compound & space group & case & theory & computed band gap [eV] \\
\hline
Pd$_3$PtGe$_2$ & P$\bar{6}$m2, hexagonal & on the lattice of PtNi3Ge2 & DFT (r2SCAN) & 0.00 \\